When W2Se3S (space group Cm) (+1.6% equibiaxial strain in (001)) is calculated with r²SCAN+D3(BJ), the strain energy is 7.683 meV per atom and the ⟨σ_∥⟩ (tension positive) is 3.837 GPa.
We ran DFT-PBEsol on Pd2Pt (space group Cmcm) (P = 8 GPa) and found that its D(E) averaged from about 0.2 eV below to about 0.2 eV above E_F is 1.793 states/eV per atom.
When HfSSe (space group P3m1) is calculated with DFT (LDA), the computed energy band gap is 0.39 eV.
When ScZnInO4 (space group R3m) (+3% biaxial strain parallel to (0001), zero out-of-plane strain) is calculated with SevenNet-l3i5 (machine-learned potential), the strain energy is 24.19 meV per atom and the ⟨σ_∥⟩ (tension positive) is 9.217 GPa.